Calculated properties

Crystal  Space group  Functional  Remark  ΔE_mix vs. Pm-3m Y3AlC and Pm-3m La3AlC [meV atom⁻¹]
tetragonal Al2 C2 La5 Y1  I4/mmm  SCAN+rVV10  doubtful: it includes the strain energy of another functional's geometry  17.30